Calculated properties

Crystal  Symmetry  Case  Method  Remark  Result
rutile TiO2  P42/mnm  Os on Ti's site, charge 0, spin 1, about D2h symmetry, nucleus: Ti with 6 O at 1.92 to 1.97 Å, 3.59 Å from the atom with the most spin, mean of 4 alike  PBEsol on HSE06 geometries  -  N↑ − N↓ in the atom's Voronoi cell 0.009 electrons
adsorption system of B2H6 on hydroxylated HfO2(001) (monoclinic phase), 7.6 bridging OH nm^-2  -  associative (non-dissociative) adsorption at 0.95 nm⁻²  ωB97M-V//r2SCAN+rVV10  not checked against measurements; at best metastable, as a reacted form is lower in r2SCAN+rVV10  ΔE_ads (negative means binding) -0.45 eV
baddeleyite (zirconium(IV) oxide)  -  defect pair of a La substitutional on Zr and a Ge substitutional on Zr, global-minimum configuration found for each charge state  r2SCAN meta-GGA  the pair may not be bound; not checked against measurements  algebraically smallest eigenvalue of Pij, the elastic dipole tensor, in the -3 charge state with EF at the valence-band edge (positive if the crystal expands) 24.9 eV; elastic dipole tensor, middle principal component, q = -3, EF at VBM, positive if the defect expands the lattice 29.6 eV; maximum eigenvalue of the elastic dipole tensor Pij for q = -3 and EF = E_VBM (positive = expansive) 38.9 eV
Mn impurity at the coincidence interface of (111)-oriented Cu and (110)-oriented Mo  -  solute on the most compressed Cu site, 1 solute per 1.11 nm², 10:8 surface-cell match, 5.3° rotation, Mo strained 0.3% and -1.7%  r2SCAN meta-GGA  not checked against measurements; an idealized interface, with no sites tried inside the Mo  E_seg relative to a substitutional site in bulk Cu (negative if bound) 0.00 eV